Nb6As5P (C2) (biaxially strained by +1% in the (001) plane) was studied in PBE, where its strain energy per atom equals 3.840 meV/atom and its average in-plane stress (tensile positive) equals 3.602 GPa.
Within PBE, PtMn3 (Pm-3m) (cell parameters taken from PtNi3) is found to have a magnetic moment per atom of 0.53 μB per atom.